DFT results

ordered Hf$_{0.5}$Zr$_{0.5}$O$_2$ (space group Pc), (F$_\text{O}$–N$_\text{O}$) defect complex, polar orthorhombic phase, Hf and Zr in alternate (001) planes, charge -1, spin 1/2, on the O site with 1 Hf and 2 Zr at a mean 2.11 Å and the O site with 2 Hf and 2 Zr at a mean 2.19 Å, about C1 symmetry, nucleus: Zr with 7 O at 2.08 to 2.21 Å, 3.31 Å from the atom with the most spin / HSE06 hybrid DFT (remark: hardly checked against measurements for such a metal; much of the isotropic part may be the PAW potential's error; the isotropic part is numerically unsure by about 3 MHz; the orbital term is left out, and may be large; the isotropic part lacks core polarization) / a$_{iso}$(⁹¹Zr) 20.1 MHz
monoclinic zirconia, (Ti$_\text{Zr}$–O$_\text{i}$) defect complex, charge -1, spin 1/2, about C1 symmetry, nucleus: Zr with 7 O at 2.06 to 2.28 Å, 3.2 Å from the atom with the most spin / DD-PBE0 on HSE06 geometries (remark: this charge is never the stable one; the isotropic part is numerically unsure by about 3 MHz; the isotropic part lacks core polarization) / a$_{iso}$(⁹¹Zr) 6.13 MHz